[transition-state theory on r2SCAN+rVV10] amorphous HfO2 film surface with an areal OH density of 6.7/nm², reaction Hf(NMe2)4 → HfC8H24N4(H)* (in which the surface's O-H bond parts, with what it took from the surface in brackets; Hf(NMe2)4 = tetrakis(dimethylamido)hafnium) at a full inhibitor layer of 1-hexyne (bound by BuCCH + OH* → C6H9* + H2O; 5.0 per nm²), cell footprint 1.19 nm², gas pressure set to 10 Pa (remark: not checked against measurements; a higher saddle may lie on the way; a product has no bond to the surface, and might desorb; an unconfirmed saddle; one patch of a glass that a learned potential made; the inhibitors move aside, over an unknown barrier; the product can fall back, so it assumes a further step that takes 1 s; with estimated vibrations): log10(net TOF / s⁻¹) at 150 °C, without competing reactions = -45.3, log10(net TOF / s⁻¹) at 250 °C, without competing reactions = -40.6, log10(net TOF / s⁻¹) at 350 °C, without competing reactions = -37.4